Task: estimate the r²SCAN0 result for rhombohedral CrF3 (R-3c, No. 167).
Answer: spin moment per Cr atom 2.43 Bohr magnetons
Experiment gives it an ordered moment of 3 μB (rhombohedral VF3 type, for Cr, neutron diffraction).

Task: estimate the PBE+D3 result for tetragonal Cr5B3 (I4/mcm, No. 140).
Answer: spin moment per Cr atom 0.00 Bohr magnetons

Q: What does MS2 give for cubic Laves phase ZrCr2?
A: The spin moment per Cr atom is 0.00 Bohr magnetons.

Q: What does PBE0 give for spinel CdCr2O4 (Fd-3m, No. 227)?
A: The spin moment per Cr atom is 2.49 Bohr magnetons.